B6P3AsSb2 [Cm]
functional: HSE06
theoretical largest gap near EF: 1.208 eV
theoretical HOMO-LUMO gap: 1.208 eV

tetragonal FOPu [P4/nmm]
functional: HSE06
remark: doubtful
theoretical band gap: 1.86 eV

hexagonal Au6Ba2Ge3 [P-62m]
functional: PBEsol
average volume per atom: 22.3 Å³ per atom

orthorhombic CoFe6Pd5 [Immm]
functional: EAM (force field)
average volume per atom: 13.1 Å³ per atom

YCo2Ge2 [I4/mmm], (100) surface, 7.8 Å film
functional: r2SCAN
surface energy γ: 1.95 J/m2

β-NOTa, P substituting for N, 1 of 16 replaced
functional: CAM-B3LYP
remark: doubtful: the cell isn't fully relaxed
theoretical largest gap near EF: 5.143 eV
theoretical HOMO-LUMO gap: 5.143 eV
experiment: undoped NOTa (P21/c): band gap = 2.5 eV

rhombohedral CaHSbZn(11-20) surface [R3m], 4.3-Å-thick slab
functional: r2SCAN
surface energy γ: 0.49 J/m2

monoclinic CuIrS2(1 0 0) surface [P21/m], 11.8-Å-thick slab
functional: PBEsol
⟨dNN⟩: 2.181 Å
geometric slab thickness excluding atomic radii: 9.692 Å
shortest interatomic distance: 2.123 Å